DFT results

Q: What does r2SCAN on HSE06 geometries give for the gallium-carbon pair (Ga_Al–C_N) in wurtzite AlN (charge 0, spin 1/2, about C1 symmetry, nucleus: N with 4 Al at 1.89 to 1.92 Å, 3.01 Å from the atom with the most spin) (remark: in a test radical the isotropic part was over 25% off the all-electron value)?
A: The isotropic ¹⁴N hyperfine coupling a is 8.21 MHz and the axial ¹⁴N hyperfine coupling b (A∥ = a + 2b) is 3.41 MHz.